{"formula": "molybdenum", "sg": "Im-3m, cubic", "case": "ordered alloy formed by replacing 1 out of every 16 Mo atoms with V, neutral Mo15V supercell, space group Pm-3m, uniaxial tension along [100], transverse stresses relaxed", "xc": "DFT (r2SCAN)", "deformation energy ΔE at 1% strain in tension [meV/atom]": 1.9, "deformation energy ΔE at 2.5% strain in tension [meV/atom]": 11.7, "deformation energy ΔE at 5% strain in tension [meV/atom]": 44.1, "deformation energy ΔE at 7.5% strain in tension [meV/atom]": 94.0, "deformation energy ΔE at 10% strain in tension [meV/atom]": 156.7, "deformation energy ΔE at 12.5% strain in tension [meV/atom]": 226.0}
{"formula": "calcium oxide", "sg": "Fm-3m, cubic", "case": "(001)[110] shear loading, all other σij = 0", "xc": "DFT (r2SCAN)", "stored elastic energy under 21% shear deformation [meV/atom]": 136.2, "stored elastic energy under 24.5% shear deformation [meV/atom]": 177.7, "stored elastic energy under 28% shear deformation [meV/atom]": 220.6, "stored elastic energy under 31.5% shear deformation [meV/atom]": 263.2}